Calculated properties

| Crystal | Case | Functional | Remark | Result |
|---|---|---|---|---|
| Br-Si(100)(2×1) with one Si-Br bond on each dimer atom | one impact of a neutral 35 eV Ar atom, incidence 0° from the normal, target 0.1 Å from the outermost atom, Br, straight path 0.10 Å from Br elevated 2.1 Å above the top and 0.70 Å from Si at the top, T_slab = 0 K | r2SCAN molecular dynamics | one trajectory, not a mean | kinetic energy of the atoms remaining in or on the target in the last MD frame (698 fs) 7.57 eV; increase in potential energy at the end of the 698 fs run 10.45 eV; energy lost to the surrounding solid (modeled as damping) by the end of the simulation at 698 fs 11.22 eV |
| bare Ru(0001) | one impact of a neutral 25 eV Kr atom, incident along the normal, on a line that passes 0.77 Å from Ru at the top and 1.30 Å from Ru 2.0 Å below the top, slab at 0 K | r2SCAN molecular dynamics | one trajectory, not a mean | kinetic energy of the atoms remaining in or on the target in the last MD frame (580 fs) 4.83 eV; increase in potential energy at the end of the 580 fs run 5.72 eV; energy lost to the surrounding solid (modeled as damping) by the end of the simulation at 580 fs 9.51 eV |